DFT results

Task: estimate the HSE06 result for ordered Cd<sub>0.5</sub>Hg<sub>0.25</sub>Zn<sub>0.25</sub>S<sub>0.75</sub>Se<sub>0.25</sub> (space group Pm).
Answer: highest zone-centre vibration of the computed cell 298.7 cm⁻¹ and energy of mixing from Cd3ZnS3Se and Hg3ZnS3Se in the Pm structure 1.645 meV/atom

Task: estimate the PET-MAD-S 1.6 (machine-learned potential) result for Al<sub>2</sub>Ga<sub>2</sub>N<sub>2</sub>AsSb (space group Pmm2).
Answer: highest zone-centre vibration of the computed cell 761.6 cm⁻¹

Q: What does r²SCAN give for HfSnO4 (space group C2/c)?
A: The highest zone-centre vibration of the computed cell is 740.8 cm⁻¹.

Q: What does HSE06 give for lanthanum orthoarsenate (LaAsO<sub>4</sub>) (space group I4<sub>1</sub>/amd)?
A: The highest zone-centre vibration of the computed cell is 872.1 cm⁻¹.

Q: What does GGA-PBEsol give for ordered Sr<sub>0.75</sub>Ca<sub>0.25</sub>SbN (space group Cm)?
A: The highest zone-centre vibration of the computed cell is 639.0 cm⁻¹ and the energy of mixing from CaSbN and SrSbN in the P21/m structure is 8.978 meV/atom.

Task: estimate the HSE06 result for LiNbSe<sub>3</sub> (space group R3c).
Answer: highest zone-centre vibration of the computed cell 319.8 cm⁻¹

Q: What does GGA-PBEsol give for TiSnO<sub>4</sub> (space group I4<sub>1</sub>md)?
A: The highest zone-centre vibration of the computed cell is 755.8 cm⁻¹ and the energy of mixing from TiO2 and SnO2 in the P42/mnm structure is 44.74 meV/atom.

Task: estimate the r²SCAN result for K<sub>2</sub>HfF<sub>4</sub>BrCl (space group Cm).
Answer: highest zone-centre vibration of the computed cell 576.0 cm⁻¹

Task: estimate the LDA result for PbCdSn2Te3Se (space group Pmmm).
Answer: highest zone-centre vibration of the computed cell 121.4 cm⁻¹

Task: estimate the r2SCAN+D4 result for LuInO<sub>2</sub>F<sub>2</sub> (space group Pc).
Answer: highest zone-centre vibration of the computed cell 635.3 cm⁻¹

Q: What does N12-SX give for Ca<sub>2</sub>AuSb (space group I4/mmm)?
A: The highest zone-centre vibration of the computed cell is 234.2 cm⁻¹.

Task: estimate the PET-MAD-S 1.6 (machine-learned potential) result for KNaZrCl<sub>6</sub> (space group I-4).
Answer: highest zone-centre vibration of the computed cell 324.9 cm⁻¹

Task: estimate the r²SCAN result for ordered Ba<sub>0.5</sub>Ca<sub>0.5</sub>Te (space group P4/mmm).
Answer: highest zone-centre vibration of the computed cell 134.1 cm⁻¹

Q: What does r²SCAN give for InGeScTe<sub>3</sub> (space group C2)?
A: The highest zone-centre vibration of the computed cell is 215.8 cm⁻¹.

Q: What does r²SCAN give for BaGa<sub>2</sub>Se<sub>4</sub> (space group Cccm)?
A: The highest zone-centre vibration of the computed cell is 288.5 cm⁻¹.

Task: estimate the HSE06+D3 result for ordered Si<sub>0.5</sub>Ge<sub>0.5</sub>Cl<sub>2</sub> (space group Pmn2<sub>1</sub>).
Answer: highest zone-centre vibration of the computed cell 613.7 cm⁻¹ and energy of mixing from SiCl2 and GeCl2 in the Pnma structure 1.404 meV/atom